Calculated properties

Hf$_{2}$N$_{2}$Se (P6$_{3}$/mmc) by DFT (PBEsol) => static permittivity 21.7
In2PtAg (P4/mmm) by PET-MAD-S 1.6 (machine-learned potential) (remark: doubtful: it relaxed to a cell whose proportions differ from the given one's by over 8%) => bulk modulus 97 GPa
Al2BiSbO8 (Immm) by r2SCAN+D4 (remark: doubtful: it includes the strain energy of another functional's geometry) => energy of mixing from AlBiO4 and AlSbO4 in the Cmmm structure 7.108 meV/atom
CsHNaP (P3m1), under 3 GPa pressure by LDA (VWN) => calculated band gap 1.25 eV